Computed values

monoclinic Sr3Mg7Ge4 in No. 12 was studied in DFT (r2SCAN), where its bulk modulus equals 45 GPa.

tetragonal BaMg9Pt2 in No. 141 was studied in DFT (r2SCAN), where its bulk modulus equals 48 GPa.

Within DFT (r2SCAN), tetragonal TaZn8 in No. 139 is found to have a bulk modulus of 114 GPa.

orthorhombic Ba5As4 in No. 64 was studied in r2SCAN+rVV10, where its bulk modulus equals 36 GPa.

tetragonal CrPd2Au in No. 123 was studied in DFT (r2SCAN), where its bulk modulus equals 159 GPa.

Within DFT (r2SCAN), hexagonal Sc2Mg2InGa in No. 187 is found to have a bulk modulus of 66 GPa.

orthorhombic Ba4AsS2 in No. 63 was studied in r2SCAN+rVV10, where its bulk modulus equals 34 GPa.

Within DFT (r2SCAN), WRu3 in Imm2 is found to have a bulk modulus of 332 GPa.

Na3AlP2 in Ibam was studied in DFT (r2SCAN), where its bulk modulus equals 30 GPa.

Within DFT (r2SCAN), orthorhombic V3Mn2Al3 in No. 71 is found to have a bulk modulus of 109 GPa.

Within DFT (r2SCAN), tetragonal Pd6GaSb in No. 123 is found to have a bulk modulus of 171 GPa.

hexagonal HfTiPd4Al2 in No. 187 was studied in DFT (r2SCAN), where its bulk modulus equals 164 GPa.